Calculations on the indium aluminum antimonide In₅AlSb₆ in Immm, No. 71 with DFT (PBE) yield a DOS near EF (about ±0.4 eV) of 0.478 states/eV per atom. Calculations on the lead hafnium niobium oxide Pb₂HfNbO₆ in Fm3̄m, No. 225 with r2SCAN meta-GGA yield a DOS near EF (about ±0.4 eV) of 0.390 states/eV per atom. With DFT-LDA, we obtain for the hafnium zirconium niobium oxide Hf₂ZrNbO₈ in Pmm2, No. 25 (ε_[100] = +1.5%, uniaxial) (remark: doubtful) a DOS near EF (about ±0.4 eV) of 0.257 states/eV per atom. With r2SCAN meta-GGA, we obtain for ordered Zr₀.₅Ti₀.₅V₂Si₆ in P2, No. 3 (+1.5% shear deformation between [100] and [010]) a DOS near EF (about ±0.4 eV) of 0.335 states/eV per atom, a strain energy of 1.170 meV/atom and a σ_shear of 1.874 GPa. With revTPSS, we obtain for Hf₄CN₂ in Cmme, No. 67 a DOS near EF (about ±0.4 eV) of 0.468 states/eV per atom. With DFT (PBEsol), we obtain for the cobalt nickel silicide CoNi₃Si₈ in Pm3̄m, No. 221 (biaxial ε∥ = -1.5%, (001) plane) (remark: doubtful) a DOS near EF (about ±0.4 eV) of 0.166 states/eV per atom. With DFT (PBEsol), we obtain for the Ag-Ni-Sn compound Ag₅NiSn₂ in Pm, No. 6 (biaxial ε∥ = +3.6%, (100) plane) a DOS near EF (about ±0.4 eV) of 0.402 states/eV per atom, a strain energy of 16.58 meV/atom and a mean biaxial stress (tension positive) of 4.191 GPa. Calculations on the chromium phosphide Cr₃P in I4̄, No. 82 (biaxial ε∥ = +1%, (001) plane) with DFT (PBE) (remark: doubtful: the average over energy may be far from the value at the Fermi level itself, and can even change the other way) yield a DOS near EF (about ±0.4 eV) of 1.007 states/eV per atom. With DFT (PBE), we obtain for TaW2Mo3N6 in P3m1 (+1.5% biaxial strain in the (11-20) plane, other dimensions held) a DOS near EF (about ±0.4 eV) of 0.727 states/eV per atom, a strain energy of 11.27 meV/atom and a mean biaxial stress (tension positive) of 9.530 GPa. Calculations on ordered Sn₃.₅Ge₁.₅C in P3m1, No. 156 with DFT (PBEsol) yield a DOS near EF (about ±0.4 eV) of 0.287 states/eV per atom. Calculations on the tantalum tungsten nitride TaWN₂ in Cm, No. 8 with r2SCAN meta-GGA yield a DOS near EF (about ±0.4 eV) of 0.380 states/eV per atom. With DFT (PBE), we obtain for the magnesium nickel phosphide MgNi₂P in Pnma, No. 62 (ε_[001] = -0.5%, uniaxial) a DOS near EF (about ±0.4 eV) of 0.388 states/eV per atom.